Computed values

ωB97M-V/SMD//B3LYP-D4 with no outer waters run on aqueous [Ce(C6H6O7)(H2O)5]²⁺, square antiprismatic, singlet, ligand bound by 1 alcohol O and 2 carboxyl O, protonated at carboxyl O ×2; ligand, in any protonation state: citrate finished: net atomic charge of cerium from intrinsic atomic orbitals = 1.47 e, IAO-based charge of coordinated citrate = -0.51 e, mean net charge per inner-sphere water molecule in the intrinsic atomic orbital basis = 0.21 e, highest IAO charge on any H atom = 0.439 e
ωB97M-V/SMD//B3LYP-D4 with no outer waters run on [Ce(H2PO2)(H2O)7]2+ in water, dodecahedral, doublet, ligand bound by 1 O; ligand, in any protonation state: hypophosphite finished: net atomic charge of cerium from intrinsic atomic orbitals = 1.52 e, IAO charge on the H2PO2 ligand = -0.58 e, mean net charge per inner-sphere water molecule in the intrinsic atomic orbital basis = 0.15 e, highest IAO charge on any H atom = 0.431 e, Ce atomic spin density = 1.01